HSE06 ΔSCF gives a Si atom (bonded to 2 O at 1.63 to 1.77 Å and 2 C at 1.86 to 1.88 Å; 3.2 Å from the defect's centre; 0.7 Å into the 4H-SiC from the interface) at a Si vacancy (charge +1; spin moment 1 μB; 0.7 Å into the 4H-SiC from the interface) in a stack of SiO2 on (11-20) 4H-SiC (remark: atoms' shifts narrowly missed their lab check; one small model of the interface; the mean of any spin-split line; includes a wider rearrangement of the stack; atoms move off their sites; the frozen core made Si's shifts 12% too large in test molecules) a Si 2p core-level shift relative to the same atom in the defect-free structure of 1.67 eV.
PBEsol ΔSCF on HSE06 geometries gives a Si atom (bonded to 1 F at 1.57 Å and 3 O at 1.58 to 1.61 Å; bonded to the added F; 4.3 Å into the amorphous SiO2 from the interface) at a Si dangling bond (backed by three O) with added F (charge 0; 4.6 Å into the amorphous SiO2 from the interface) in a stack of SiO2 on Si(110) (remark: atoms' shifts narrowly missed their lab check; one small model of the interface; the frozen core made Si's shifts 12% too large in test molecules) a Si 2p core-level shift relative to the same atom in the defect-free structure of 0.84 eV, a Si 2p chemical shift due to initial-state effects, relative to the same atom in the defect-free system of 0.64 eV and a final-state (screening) contribution to the Si 2p binding energy shift relative to the same atom in the defect-free structure of 0.20 eV.
r2SCAN ΔSCF gives S_{C}–N_{i} in 4H-SiC (No. 186) (4H polytype, charge +1, on the C site with 4 Si at 1.88 to 1.90 Å, atom: Si with 3 C at 1.87 to 2.10 Å, 1 N at 1.90 Å and 1 S at 2.19 Å, 1.9 Å from the defect) (remark: such values missed their lab check; the frozen core may make Si's shifts 10 to 20% too large) a Si 2p core-level shift relative to the same site in the perfect crystal of 0.85 eV, a Si 2p core-level binding energy shift relative to the average over Si sites in the perfect crystal of 0.83 eV, an initial-state term of ΔE_B(Si 2p) (defective minus perfect crystal, same site) of 0.94 eV and a ΔE_B(Si 2p) due to final-state effects (vs. the same site in the pristine host) of -0.09 eV.
r2SCAN ΔSCF on HSE06 geometries predicts that a Si atom (bonded to 1 F at 1.58 Å and 3 O at 1.62 to 1.64 Å; bonded to the added F; 0.9 Å into the amorphous SiO2 from the interface) at an O vacancy with added 2 F (charge 0; at the interface) in a stack of atomistic model 2 of the all-amorphous SiO2-on-InGaZnO4 stack (remark: atoms' shifts narrowly missed their lab check; one small model of the interface; the frozen core made Si's shifts 12% too large in test molecules) has a Si 2p CLS vs. mean BE inside defect-free a-SiO2 of 0.36 eV.
HSE06 ΔSCF gives a Si atom (bonded to 3 Si at 2.36 to 2.38 Å and 1 Ge at 2.42 Å; 5.6 Å from the defect's centre; 1.7 Å into the Si0.75Ge0.25 from the Si0.75Ge0.25/SiO2 interface at the channel's upper face) at interstitial H (charge 0; spin moment 1 μB; 1.4 Å into the amorphous SiO2 from the Si0.75Ge0.25/SiO2 interface at the channel's upper face) in a stack of HfO2/SiO2 on s-Si0.75Ge0.25(001) (pseudomorphic to Si) (remark: atoms' shifts narrowly missed their lab check; one small model of the interface; the alloy is an ordered stand-in; the mean of any spin-split line; the frozen core made Si's shifts 12% too large in test molecules) a Si 2p core-level shift relative to the same atom in the defect-free structure of -0.01 eV.
r2SCAN ΔSCF on HSE06 geometries gives a Si atom (bonded to 2 Si at 2.37 Å and 1 Ge at 2.56 Å; 2.0 Å from the defect's centre; 0.8 Å into the Si from the interface) at a Si vacancy (charge 0; 0.7 Å into the Si0.5Ge0.5 from the interface) in a stack of Si0.5Ge0.5 biaxially strained to match the underlying Si(001) substrate (remark: atoms' shifts narrowly missed their lab check; one small model of the interface; the frozen core made Si's shifts 12% too large in test molecules) a Si 2p core-level shift relative to the same atom in the defect-free structure of 0.05 eV.
r2SCAN ΔSCF on HSE06 geometries gives a Si atom (bonded to 2 O at 1.62 to 1.66 Å, 1 N at 1.73 Å and 1 Si at 2.59 Å; 1.3 Å from the defect's centre; 3.3 Å into the amorphous Si2N2O from the interface) at an O vacancy (charge 0; 2.8 Å into the amorphous Si2N2O from the interface) in a stack of Si2N2O-covered Si(001) (remark: atoms' shifts narrowly missed their lab check; one small model of the interface; the frozen core made Si's shifts 12% too large in test molecules) a Si 2p core-level shift relative to the same atom in the defect-free structure of -0.82 eV.
HSE06 ΔSCF gives a Si atom (bonded to 4 Si at 2.36 to 2.60 Å; 2.2 Å from the defect's centre; 7.9 Å into the Si from the other interface) at a Si vacancy (charge -2; 9.3 Å into the Si from the interface) in a stack of Si3N4 on Si(001) (remark: atoms' shifts narrowly missed their lab check; one small model of the interface; the frozen core made Si's shifts 12% too large in test molecules) a Si 2p core-level shift relative to the same atom in the defect-free structure of -0.95 eV.